First-principles data

crystal, case, method, remark, "isotropic principal value of the elastic dipole (positive if it expands the crystal) (charge +2, Fermi level at the valence band top) [eV]"
AlAs, "Ge in an interstitial position, in the lowest form on its migration path", DFT (r2SCAN), not checked against measurements, 7.5